Calculated properties

BiAs2Te3 (P-3m1, trigonal), shear strain of +1.2% between the [1-100] and [0001] directions by PET-MAD-S 1.6+D3(BJ) (machine-learned potential) => energy relative to the unstrained cell 0.312 meV/atom, shear stress 0.302 GPa
Te4As3PO2 (Cm, monoclinic) by rVV10 => volume 26.3 Å³/atom
NiTi (P31m, trigonal), +2% uniaxial strain parallel to [0001] by TASK => spin polarisation near the Fermi level 24.27 %, largest spin moment on one atom 0.321 μB
FeCu12In3 (P4/mmm), +3% uniaxial strain along [100] by SevenNet-l3i5 (machine-learned potential) => energy relative to the unstrained cell 2.236 meV/atom, uniaxial stress, positive in tension 1.821 GPa
PdGe2 (Cmce, orthorhombic) by HISS => computed band gap 0.00 eV
YAlSi2 (P-3m1, trigonal) by HSE => computed band gap 0.00 eV
Ni3Co (P63/mmc, hexagonal), (0001) in-plane biaxial strain of -1.2% by r²SCAN => density of states within about 0.2 eV of the Fermi level 1.207 states/eV per atom, spin polarisation near the Fermi level -77.73 %, largest spin moment on one atom 2.068 μB, energy relative to the unstrained cell 4.430 meV/atom, mean in-plane stress, positive in tension -5.920 GPa; vs experimental value: unstrained Ni3Co (Fm-3m): ordered moment 1.9 μB (for Co, neutron diffraction)
FePtSe4 (P21/c, monoclinic), constrained to the FeNiSe4 lattice by TASK => density of states within about 0.4 eV of the Fermi level 0.617 states/eV per atom
Ti2CuAl (Pmmm) by TPSS => computed band gap 0.00 eV
Cs4CrGeBr12 (R-3m, rhombohedral) by HSE (remark: doubtful: it includes the strain energy of another functional's geometry) => energy of formation -1.30 eV/atom
Cd3Zn3S2Se4 (P3m1, trigonal) by SevenNet-0 (machine-learned potential) => lowest optical phonon at the zone centre (negative if imaginary) 22.85 cm⁻¹
PbAg2GeO4 (I222, orthorhombic), at p = 16 GPa by HSE (remark: doubtful) => mean electron mass 0.64 m_e
SnSTe (I212121, orthorhombic) by r²SCAN => energy of formation -0.27 eV/atom
HfZr5S6 (P-62m) by TM => volume 19.5 Å³/atom
Fe2P2O7 (C2/m, monoclinic), +1% uniaxial strain parallel to [010] by TPSS => net moment 0.73 μB/atom
Nb2Se (P4/nmm, tetragonal) by HSE06+D3(BJ) => density of states within about 0.2 eV of the Fermi level 0.437 states/eV per atom